Simulation summary

[HSE06] Ta3Sn (space group Pm-3n, #223), Y atom occupying a Ta lattice site, 1 in every 24 substituted: ΔE_sub = 1.23 eV
[PBEsol] CaNb2Ru3 (space group P4/mmm, #123), Zr atom occupying a Nb lattice site, 1 in every 8 substituted: ΔE_sub = -0.67 eV
[LDA] α-iron disilicide, Re atom occupying a Fe lattice site, 1 in every 8 substituted (remark: doubtful: it includes the strain energy of another functional's geometry): ΔE_sub = 1.42 eV
[LDA] Cu11Ga3 (space group Pm, #6), In atom occupying a Ga lattice site (site 1 of 2), 1 in every 6 substituted (remark: doubtful: it includes the strain energy of another functional's geometry): ΔE_sub = 0.63 eV
[PBEsol] LuBiO4 (space group C2/c, #15), S atom occupying an O lattice site (3-fold site), 1 in every 16 substituted: ΔE_sub = 3.08 eV
[r²SCAN] Ca2Pd4ZnGe3 (space group P-4m2), In substituting for Pd (site 1 of 3), 1 in 16: ΔE_sub = 0.99 eV
[HSE06+D3(BJ)] hafnium trisulphide (HfS3) (space group P2_1/m, #11), vanadium atom occupying a Hf lattice site, 1 in every 8 substituted (remark: doubtful: it includes the strain energy of another functional's geometry): ΔE_sub = 2.49 eV
[PBEsol] Ag12Ga3Sn (space group P4/mmm, #123), Pb atom occupying a Ga lattice site (site 2 of 2), 1 in every 6 substituted (remark: doubtful): ΔE_sub = 0.69 eV
[TM] CsRbTe (space group P4/nmm), Sb substituting for Te, 1 in 8 (remark: doubtful: it includes the strain energy of another functional's geometry): ΔE_sub = 2.63 eV
[PBEsol] Ra2Si (space group Fm-3m, #225), N atom occupying a Si lattice site, 1 in every 8 substituted: ΔE_sub = 1.32 eV
[MS0] BiNiF6 (space group R-3, #148), Cd atom occupying a Ni lattice site, 1 in every 4 substituted (remark: doubtful: it includes the strain energy of another functional's geometry): ΔE_sub = 0.58 eV
[r²SCAN] CeZnPO (space group R-3m, #166), N atom occupying an O lattice site, 1 in every 8 substituted (remark: doubtful: it includes the strain energy of another functional's geometry): ΔE_sub = 3.13 eV